Calculated properties

PBE+U predicts that Ba₃CoGe₅O₁₄ [No. 150] has a volume of 14.9 Å³/atom. PET-MAD-S 1.6 (machine-learned potential) gives Nb₂CSi [No. 59] (at a pressure of 3 GPa) a volume of 13.8 Å³/atom.